Computed values

- quartz (silicon(IV) oxide) (P3_221), complex of a fluorine interstitial defect and carbon on the oxygen site, defect charge +1, C1 point symmetry: HSE06 at r2SCAN's lattice fluorine–carbon bond distance in the defect center 1.264 Å